Computed values

compound	method	remark	result
CaMg2N2(10-11)/CaGeN2(100) stack	r2SCAN+rVV10	-	separation work 1.07 J/m^2; minimum atom–atom distance between film and substrate 2.02 Å; interface dipole (ID) 0.47 eV
Sb(0001)/BeAl2O4(101) (olivine type)	r2SCAN+rVV10	this method failed a lab check: a work of adhesion's change between two substrates	ideal work of separation (W_sep) 0.37 J/m^2; work of adhesion Wad (at most 2γ_metal) 0.37 J/m^2; wetting angle 77 degrees